Computed values

compound & space group & functional & computed band gap [eV] \\
\hline
PtBa3N & #221 & HSE06 & 0.00 \\